r2SCAN+rVV10 gives GaCl3 adsorbed on hydroxylated wurtzite ZnO(0001) with 5.6 bridging OH per nm² (coverage 0.92 per nm², intact) (remark: not checked against measurements; partly dissociated, with a bond stretched by over 18%; the slab has an unscreened polarization field; counts from the monomer, though the vapour can be largely dimers; at best metastable, as a reacted form is lower in r2SCAN+rVV10; a bond of the surface opens) an adsorption energy (negative if bound) of -3.21 eV.
DD-PBE0 on HSE06 geometries gives a complex of Cl substituting for C and H in an interstitial position in 4H-silicon carbide in P6_3mc (4H polytype, charge +1, spin 1/2, on the quasi-cubic site of C, about C1 symmetry, nucleus: Si with 4 C at 1.89 to 1.90 Å and 1 Si at 2.61 Å, 2.61 Å from the atom with the most spin) a net spin on the atom (in its Voronoi cell) of 0.068 electrons.
RPBE//rev-vdW-DF2 predicts that the reaction CH2CHCH2* + O* → CH2CHCH* + OH* on the Co(0001) surface has an activation barrier from the separately adsorbed reactants of 1.15 eV.
DFT (r2SCAN) gives C on N's site in rock-salt TiN in Fm-3m (remark: not checked against measurements) a relaxation volume of 1.3 Å³, a slope of the formation energy with tensile biaxial strain in the (001) plane of -36 meV/% and a slope of the formation energy with tensile strain under uniaxial stress along [100] of -15 meV/%.
DFT (r2SCAN) gives Br substituting for O in inverse spinel zinc orthostannate in P4_122 (on the 8d site with 3 Zn + 1 Sn neighbours at a mean 2.04 Å) a distance from the Br atom to its nearest neighbour, Zn (charge +1) of 2.48 Å and a displacement of the Br atom from the lattice site (charge +1) of 0.41 Å.
CCSD(T)//PBE0-D3(BJ) gives the gas-phase reaction Pt(dmae)2 → Pt(dmae) + dmae (dmae: 2-dimethylaminoethoxo) (remark: not checked against measurements) a bond dissociation enthalpy at 298 K of 548.1 kJ/mol.
RPBE//r2SCAN+rVV10 predicts that the etch step *ReCl3 + *Cl → ReCl4(g) (the Re is an adatom, and takes Cl from the terrace) on Cl-covered Re(0001) (5.7 Cl atoms per nm² on the terrace) (1.05 nm² cell) (remark: not checked against measurements) has an activation barrier of 0.23 eV and a reverse barrier (from the adsorbed products) of 0.21 eV.
DFT (PBEsol) gives a single Rh adatom on the adsorbate-free W-terminated WC(0001) face (unreacted with the surface) (remark: the same calculation in r2SCAN+rVV10 missed its lab check) a binding energy against the free atom (positive if bound) of 6.73 eV.